rev-vdW-DF2 run on reaction Al(CH3)2(Cp)* → Al(CH3)2* + (Cp)* on Al/Cu-terminated θ-CuAl2(101) (remark: this method missed its lab check) finished: Ea from the adsorbed reactant = 0.37 eV, ETS − E(gas-phase reactant) = -0.87 eV
DD-r2SCAN run on rutile tin dioxide (P42/mnm, No. 136), Ta at the Sn position adjacent to Al at the Sn position, ground-state configuration in each charge state (remark: not checked against measurements) finished: lowest eigenvalue of the elastic dipole tensor in charge state 0 (positive for lattice expansion) = -18.8 eV, intermediate eigenvalue of the elastic dipole tensor in charge state 0 (positive for lattice expansion) = -14.1 eV, largest eigenvalue of the defect force-dipole tensor at charge 0 (positive when the defect expands the lattice) = -9.9 eV
ωB97M-V//r2SCAN+rVV10 run on (001) surface of SnF4, reaction SnH* + F* + SiH4(g) → SnH2* + SiH3F(g) at a top Sn atom (originally bonded to 6 F), in-plane supercell area: 1.65 nm2 (remark: not checked against measurements; a state may be metastable) finished: reaction energy of ligand uptake = -0.72 eV
a mean-field microkinetic model on optB88-vdW//rev-vdW-DF2 (worse than guessing on published processes) run on thermal (non-plasma) ALD of MoSi2 on the Mo/Si-terminated tetragonal MoSi2(110) surface, Mo(C6H6)2 first, then SiH3Cl, doses: 10 Pa for 2 s then 100 Pa for 10 s, with 5 s purges (remark: this model missed its lab check; the model has no sink for the precursor's carbon, so any that stays limits growth; no growth of MoSi2, with solid SiC favoured; that may be false, as this functional puts deposition too far uphill) finished: net areal density of Mo atoms added per cycle at 200 °C = 0.00 atoms/nm², net areal density of Si atoms added per cycle at 200 °C = 0.00 atoms/nm², net areal density of Mo atoms added per cycle at 300 °C = 0.00 atoms/nm², net areal density of Si atoms added per cycle at 300 °C = 0.00 atoms/nm², net areal density of Mo atoms added per cycle at 400 °C = 0.00 atoms/nm², net areal density of Si atoms added per cycle at 400 °C = 0.00 atoms/nm²